DFT results

compound & symmetry & system & functional & remark & result & experiment \\
\hline
Pd3AgTe & P21/m & (010) surface, 7.1 Å film & HISS & - & electronic DOS in a window of about ±0.2 eV centered on the Fermi energy 0.281 states/eV per atom & - \\
Ga4BAs3Sb2 & R3m & (11-20) surface, 6.0 Å film & hybrid DFT (HSE06) & - & calculated bandgap 0.55 eV & - \\
TaMoSe3Te & #8 & isolated sheet, thickness 1 layer & r2SCAN+D3(BJ) & - & average nearest-neighbor distance ⟨dNN⟩ 2.581 Å; thickness between the outermost atoms 3.856 Å; length of lattice vector a 3.436 Å; unit-cell parameter b 11.85 Å & - \\
calcium copper oxide CaCuO2 & #65 & - & HISS & - & calculated bandgap 0.00 eV & CaCuO2 (P4/mmm): band gap = 1.5 eV \\
Ni-Ag-In compound NiAgIn2 & #44 & - & DFT (r2SCAN) & - & length of lattice vector a 2.923 Å; unit-cell parameter b 4.314 Å; cell length c 11.95 Å; ρ 8.732 g/cm³; average nearest-neighbor distance ⟨dNN⟩ 2.666 Å; shortest interatomic contact 2.618 Å & - \\
RaCd2P2 & I4/mmm & (101) surface, 12.2 Å film & DFT (r2SCAN) & - & surface energy per unit area 0.64 J/m2 & - \\
Ag-Au-Cu-Sn compound AgAuCuSn & #11 & (010) surface, d_slab = 9.0 Å & PET-OMAD-S (machine-learned potential) & - & surface energy per unit area 0.90 J/m2 & - \\
LiFeSiO4 & #7 & neutral vacancy on the O sublattice (VO) (site 2 of 4), 28 atoms/cell & WC & doubtful: the moment doesn't fit the electron count, so bands are partly filled on this k-mesh & calculated largest energy gap near the Fermi level 1.026 eV; calculated occupied-unoccupied gap 0.000 eV & - \\
zirconium triselenide & #11 & - & DFT (LDA) & - & calculated largest energy gap near the Fermi level 0.279 eV; calculated occupied-unoccupied gap 0.279 eV & optical gap = 1.25 eV (ZrSe3 type) \\
lithium niobium selenide LiNbSe3 & #148 & - & DFT (r2SCAN) & - & CBM effective mass 0.71 m0 & - \\
Hf5NbRu4 & P4/mmm & - & DFT (r2SCAN) & - & V/N 17.5 Å³/atom & - \\
ordered W0.5Mo0.5STe & #10 & isolated sheet, thickness 1 layer & HISS & - & calculated direct band gap 2.053 eV & - \\
Bi5SbS2Te7 & #8 & isolated sheet, 2-layer stack & r2SCAN+D3(BJ) & - & ionisation energy 5.39 eV & - \\
TaPtS2Se2 & #8 & - & r2SCAN+D3(BJ) & - & length of lattice vector a 13.20 Å; unit-cell parameter b 3.506 Å; cell length c 5.992 Å; ρ 7.995 g/cm³; average nearest-neighbor distance ⟨dNN⟩ 2.435 Å; β (conventional cell) 116.4 deg & - \\
CuAgIn4Sb2Se4 & #21 & - & DFT-PBEsol & - & mixing energy relative to CuIn2SbSe2 and AgIn2SbSe2 in the I-4m2 structure -3.476 meV/atom & - \\
Ca-Rh-Zn compound Ca2Rh3Zn & #166 & Li at the Zn position (LiZn), on 1 of 4 sublattice sites & HSEsol & - & electronic DOS in a window of about ±0.4 eV centered on the Fermi energy 0.453 states/eV per atom & - \\
ordered ZnSi0.5Ge0.5P2 & #82 & - & PBEsol+D3+SOC & - & CBM effective mass 0.54 m0 & - \\
NiTa2O6 & P42/mnm & (100) surface, 4.7 Å film & DFT (r2SCAN) & - & electron affinity (EA) 4.95 eV & - \\
Fe-Pt-Ni compound FePt2Ni & #119 & (100) surface, d_slab = 9.3 Å & DFT-PBEsol & - & surface energy per unit area 2.40 J/m2 & - \\
dolomite-type BaB2SnO6 & - & - & hybrid DFT (HSE06) & - & calculated largest energy gap near the Fermi level 5.711 eV; calculated occupied-unoccupied gap 5.711 eV & - \\
ordered Fr2KI0.5Cl2.5 & #164 & - & TPSS & doubtful: it includes the strain energy of another functional's geometry & formation energy -1.89 eV atom⁻¹ & - \\
tellurium(IV) oxide & #43 & (100) surface, d_slab = 9.7 Å & DFT (r2SCAN) & - & surface energy per unit area 0.68 J/m2 & - \\
Ni-Cu-Al compound NiCu2Al & #119 & (100) surface, d_slab = 9.1 Å & r2SCAN+rVV10 & - & electronic DOS in a window of about ±0.2 eV centered on the Fermi energy 0.439 states/eV per atom & - \\
dilithium peroxide & #187 & neutral vacancy on the Li sublattice (VLi) (site 2 of 2), supercell of 48 atoms, under oxygen-rich conditions & DFT-PBEsol & - & energy of formation 0.38 eV & - \\